Formula  Case  Method  Remark  Result
amorphous In-Ga-Zn oxide (In:Ga:Zn = 3:2:1)  O atom (bonded to 1 In, 1 Ga and 1 Zn; 3.20 Å from the defect) at interstitial H (charge +1; as a hydroxyl; nearest metals Ga at 2.3 Å, Zn at 2.5 Å, Ga at 2.7 Å, In at 2.7 Å and Ga at 3.0 Å)  LAK on r2SCAN geometries  such values missed their lab check; a learned potential made the glass  C_Q(¹⁷O) 4.57 MHz
gaseous SiCl2(PMe3)  name: dichloro(trimethylphosphine)silicon  PBE0-D3(BJ)//ωB97X-D3(BJ)  not checked against measurements  electron affinity (adiabatic, anion in loosely held pieces) 0.36 eV; anion VDE (anion is a weakly bound complex of fragments) 1.80 eV
a bilayer of GaSe-type GaInS2 (S-In-Ga-S from the bottom) on GaSe in AbbA CbbC stacking  sites lettered from the bottom, anions in capitals, strained to a common lattice  optB86b-vdW  not checked against measurements  theoretical bandgap energy 1.10 eV
single Ti atom adsorbed on Cu(111) at a biaxial strain of −3%  -  RPBE  the same calculation in r2SCAN+rVV10 missed its lab check on metal adatoms  adatom adsorption energy E_ads (gas-phase atom as zero, negative if bound) -2.886 eV
fluorinated monoclinic HfO2(-111), with 18.3 F per nm²  surface F atom (bonded to Hf; 0.5 Å below the adsorbate-free surface's top heavy atom) beside intact adsorbed BF3, coverage 0.76 per nm²  r2SCAN on r2SCAN+rVV10 geometries  the surface is metastable, as it has a lower form; a bond of the surface opens  ground-state partial charge on F from Bader analysis -0.68 e; Bader charge on core-ionised F, counting the hole's positive charge 0.05 e
monoclinic (P21/c) ZrO2 with Ge on 6.25% of the cation sites and Ti on 6.25% of the cation sites  stress-free, one quasi-random Zr28Ge2Ti2O64 cell  DFT-r2SCAN  not checked against measurements; the polar phase is strongly distorted  energy relative to the polar orthorhombic Pca2_1 phase -33.1 meV per formula unit
a single In adatom on Si(100)-(2×1), with one Cl on each dimer atom  -  transition-state theory on HSE06//r2SCAN+rVV10 with r2SCAN+rVV10's prefactor  the same calculation in r2SCAN+rVV10 missed its lab check on barriers; may depend on the cell and k-mesh  single-path hopping rate in the second most favorable direction at 25 °C 3.2e+06 s⁻¹; single-path hopping rate in the second most favorable direction at 100 °C 4e+07 s⁻¹; single-path hopping rate in the second most favorable direction at 250 °C 7.1e+08 s⁻¹; single-path hopping rate in the second most favorable direction at 400 °C 3.5e+09 s⁻¹
single Ag adatom on the bare anatase TiO2(101) surface  -  HSE06+D3(BJ)//r2SCAN+rVV10  the same calculation in r2SCAN+rVV10 missed its lab check on metal adatoms; the program warned about an electronic state  adatom adsorption energy E_ads (gas-phase atom as zero, negative if bound) -0.910 eV